formula & functional & remark & result \\
\hline
LaZn$_4$/4H-SiC (000-1) Schottky contact & r2SCAN & - & γ$_{int}$ 1.67 J/m² \\
I-4 ZnIn2Te4(100) on I-42d MgSiAs2(101) & r²SCAN+rVV10 with HSE06 band edges & - & barrier height for holes going from ZnIn$_2$Te$_4$ to MgSiAs$_2$ 0.02 eV; barrier height for electrons going from MgSiAs$_2$ to ZnIn$_2$Te$_4$ -0.29 eV \\
bcc W (110) contact on Si$_2$N$_2$O (110) & r²SCAN+rVV10 with HSE06 band edges & this method failed a lab check: a barrier's change between two metals on one substrate & barrier height Φ$_{Bn}$ 3.57 eV; barrier height Φ$_{Bp}$ 3.08 eV \\
HfTe$_3$ (001) on top of HfS$_2$ (0001) & r²SCAN+rVV10 & this method failed a lab check: work of separation & work of separation per unit area 0.28 J/m² \\
CoGa (110) contact on MgF$_2$ (110) & r²SCAN+rVV10 with HSE06 band edges & this method failed a lab check: a barrier's change between two metals on one substrate & barrier height Φ$_{Bn}$ 3.01 eV; barrier height Φ$_{Bp}$ 6.62 eV \\
MoSi$_2$/diamond (100) Schottky contact & r²SCAN with HSE06 band edges & this method failed its lab check & barrier height Φ$_{Bn}$ 4.60 eV; barrier height Φ$_{Bp}$ 0.70 eV \\
F-43m BeS(110) on F-43m ScNiBi(110) & r²SCAN+rVV10 & - & work of separation per unit area 0.72 J/m²; closest atomic contact across the interface 2.22 Å; interface dipole (ID) 0.84 eV \\
HfMg on an a-HfO$_2$ substrate & r2SCAN & a learned potential made the glass; this method failed a lab check: effective work function on HfO₂ & effective work function 3.316 eV \\